[r²SCAN] CsNdO2 (P63/mmc): splitting of the top two valence bands = 0.00 eV
[r²SCAN] ZnSeO4·H2O (C2/c): second-order elastic constant C11 = 121 GPa, second-order elastic constant C12 = 58.3 GPa, second-order elastic constant C13 = 31.4 GPa, second-order elastic constant C22 = 84.2 GPa, second-order elastic constant C23 = 31.0 GPa, second-order elastic constant C33 = 80.5 GPa
[r2SCAN+rVV10] Cs4AuI7 (C2/m): Fermi-level density of states = 0.15 per eV per atom
[r²SCAN] ScCuZn2 (Fm-3m): calculated VBM–CBM gap = 0.00 eV
[r2SCAN+rVV10] AgInTeSe (I212121): bulk elastic modulus = 48 GPa
[r²SCAN] LiMnOTe (Pmma): magnetic moment per atom = 0.00 μB/atom
[r²SCAN] Nb3PtN (Cmcm): mean Bader charge on niobium atoms = 1.23 e, mean Bader charge on platinum atoms = -1.89 e, mean Bader charge on nitrogen atoms = -1.81 e
[r2SCAN + spin-orbit coupling] NaAgP2O6 (C2/c): valence-band spin splitting = 0.00 meV, VB spin-splitting coefficient α = 0.00 eV Å, conduction-band spin splitting = 0.00 meV, conduction-band spin-splitting coefficient α = 0.00 eV Å
[r²SCAN] PrHg (Pm-3m) (remark: metallic, and in good metals electrons carry most of the heat): ratio of bulk to shear moduli (K/G) = 3.30, longitudinal speed of sound = 2.92 km/s, transverse speed of sound = 1.36 km/s, average elastic wave velocity v_m = 1.53 km/s, Debye characteristic temperature = 149 K, minimum phonon thermal conductivity = 0.34 W m-1 K-1
[r2SCAN+rVV10] La4PS3 (I4/mmm): C_abs/V of a small sphere in water (400–700 nm) = 17 μm²/μm³, C_abs/V of a small sphere in water (700–1350 nm) = 31 μm²/μm³
[r2SCAN+rVV10] TlGaSnSe3 (Cmcm): atomic volume = 27.9 Å3/atom
[r²SCAN] Ag2Zn2Al (C2/c): calculated VBM–CBM gap = 0.00 eV